Calculated properties

Crystal & Space group & Case & Method & Remark & Result \\
\hline
insertion reaction Nb(CH$_{3}$)$_{3}$Cl$_{2}$ + SiCl$_{2}$ → Nb(SiCl$_{2}$CH$_{3}$)(CH$_{3}$)$_{2}$Cl$_{2}$ in the gas phase & - & - & CCSD(T)//ωB97X-D3(BJ) & the same calculation in ωB97M-V missed its lab check on transition metals' reaction enthalpies & heat of reaction ΔH at 298 K -177.4 kJ mol⁻¹ \\
clean copper (110) surface & - & ordered monolayer of the phosphonic acid C18H39O3P (R-PO(OH)2 → RPO3H* + ½ H2, R = octadecyl), 2-molecule cell, 3.19 molecules/nm² & rev-vdW-DF2 & this kind of calculation missed its lab check; such changes were mostly too negative; a thicker slab binds a little more weakly & change in work function after coating (Δφ) -1.06 eV \\
otherwise clean Ge(001)-2×1 with in-plane strain ε∥ = −1.5% & - & reaction SiH2Cl* → SiH2* + Cl* (decomposition of an adsorbed fragment; the group's Cl moves to a surface Ge atom that is three or more bonds from its site, and its Si atom bonds to a surface Ge atom that is two bonds from its site) at the two atoms of one dimer (Ge-SiH2Cl and Ge-Cl), slab model with a 2.48 nm² lateral cell & RPBE//r2SCAN+rVV10 & not checked against measurements; a state with two lone dangling bonds may have a lower, spin-polarized form; the reference surface relaxed to a lower form & reaction energy, E(products) − E(reactants) 0.68 eV \\
diamond cubic Si & Fd$\bar{3}$m, no. 227 & Al-vacancy complex, energetically preferred configuration in each charge state & DFT (r2SCAN) & the spin is unsure & defect relaxation volume in charge state -1 at E$_{F}$ = E$_{VBM}$ -20.7 Å³; Ω$_{rel}$ for q = -1 with E$_{F}$ at the conduction-band minimum -17.8 Å³; slope of defect formation energy vs. (001) biaxial tensile strain, charge state -1, Fermi level at VBM 158 meV/%; minimum ∂E$_{form}$/∂ε over orientations, uniaxial tension along [110] with lateral relaxation, charge state -1, Fermi level at E$_{v}$ 13 meV/%; max. dE_f/dε over orientations (uniaxial stress ∥ [110], tensile ε > 0, q = -1, E$_{F}$ = E$_{VBM}$) 135 meV/% \\
α-cristobalite SiO$_{2}$(101) with a surface OCH$_{3}$ density of 4.9 nm⁻² & - & surface O atom (bonded to Si, and to Al of the adsorbate; 1.5 Å below the adsorbate-free surface's top heavy atom) beside reacted AlCl3 (split into AlCl2 (on O) and CH3Cl (with CH3 from the slab, with no bond to the surface)), 0.61 nm⁻² coverage & PBEsol ΔSCF on r2SCAN+rVV10 geometries & its lab check passed, but had no case like this; other products may be lower & O 1s core ionization energy (relative to the vacuum level of the surface with no adsorbate, calibrated using one experimental peak) 536.03 eV; O 1s BE shift from the substrate signal -0.83 eV \\
Si(CH$_{2}$CH$_{2}$CF$_{3}$)(CH$_{3}$)$_{2}$-OSiH$_{3}$ cluster (model of a silylated oxide or low-k film) undergoing Si-O bond scission by water in aqueous solution & - & 3 additional explicit water molecules, pure water, associative mechanism & r2SCAN-D4/SMD//B3LYP-D4 & this method missed its lab check & relative Gibbs energy of the pre-reactive complex (25 °C, separated reactants as zero) 22.0 kJ mol⁻¹; first transition-state free energy referenced to the reactants at infinite separation (silicon–oxygen bond formation, 25 °C) 142.9 kJ mol⁻¹; Gibbs free energy of the intermediate (adduct) relative to the separated reactants at 25 °C 133.3 kJ mol⁻¹; ΔG‡ of the second TS (Si–O scission with H transfer, 25 °C) measured from the separated reactants 138.1 kJ mol⁻¹; product-complex free energy at 25 °C, referenced to the free reactants 26.0 kJ mol⁻¹ \\
short-circuited Ir(110)/ZrO$_{2}$(001)/Ir(110) capacitor with a polar Pca2_1 film & - & 8 cation planes thick, fcc Ir strained to fit the film, abrupt single-domain model, polarization counted from cubic fluorite, polarized from bottom to top, with one O moved from the film's outermost layer into the electrode at the top interface, one per 80 Å², neutral cell & LDA on r2SCAN+rVV10 geometries & the same calculation in r2SCAN+rVV10 missed its lab check; an electrode reconstructed; the defect may be spread over several sites; includes a change in the film far from the defect; includes a slide or shear of the stack & energy to transfer that O atom into the electrode 4.74 eV \\
Sc-site Ti at the commensurate Al$_{3}$Sc(111)/TaN(0001) heterointerface, with TaN in the WC structure type and N-terminated & - & 1 solute per 0.87 nm², 1:4 surface unit cell match, twist angle 0°, TaN strain -1.6% and -1.6% & DFT (PBEsol) & the same calculation in r2SCAN missed its lab check; an idealized interface, with no sites tried inside the TaN; the conductor would break within itself first; the fracture surfaces are metastable & Rice-Wang ΔW$_{sep}$ per solute, solute retained on the cleaved Al$_{3}$Sc surface (< 0 embrittling) -0.23 eV \\
Mg-doped Ge (Fd-3m, 3.4×10²⁰ cm⁻³, 0.781 at.% substitutional Mg) & - & neutral impurities periodically arranged on sites of -43m symmetry, cell dimensions from r2SCAN for the undoped crystal & DFT (r2SCAN) & not checked against measurements & mean NN distance d$_{NN}$ of Mg 2.526 Å; Mg off-center displacement 0.00 Å; mean undoped-host bond length at the substitution site 2.458 Å \\
the reaction IrCl3* + Si* → IrCl2* + SiCl* on Ir(111) precovered with 7.8 Si per nm² & - & 1.03 nm² cell & harmonic transition-state theory on r2SCAN+rVV10//rev-vdW-DF2 & the same calculation in rev-vdW-DF2 missed its lab check on clean surfaces' barriers; the surface itself rearranges; a pose with a barely broken bond is lower; an adsorbed state may be short-lived; it may split as it lands; only an estimate, as no saddle converged; may be too fast, as any rise to the separated fragments isn't counted & log10(k$_{f}$/s⁻¹) at 200 °C, per site at unit coverages 12.9; log10(k$_{f}$/s⁻¹) at 300 °C, per site at unit coverages 12.8; log10(k$_{f}$/s⁻¹) at 400 °C, per site at unit coverages 12.8 \\
NiCl$_{2}$ adsorbed on Si-terminated NiSi$_{2}$(111) precovered with 6.1 I per nm² & - & slab area 1.15 × 10⁻¹⁴ cm² per cell & optB88-vdW//rev-vdW-DF2 & the same calculation in rev-vdW-DF2 missed its lab check on clean surfaces; a bond is so stretched that an adsorbate may be little more than its pieces & adsorbate binding energy (negative = attractive) -2.93 eV \\
SiH$_{3}$N(CH$_{3}$)$_{2}$ adsorbed on a Ni/Si-terminated NiSi(111) slab already carrying 1.9 dmap per nm² & - & 1.54 nm² cell, dmap: 1-dimethylamino-2-propoxide & r2SCAN+rVV10//rev-vdW-DF2 & the same calculation in rev-vdW-DF2 missed its lab check on clean surfaces; an adsorbed state may be short-lived; the layer has a lower arrangement that the search missed & adsorbate binding energy (negative = attractive) -1.13 eV \\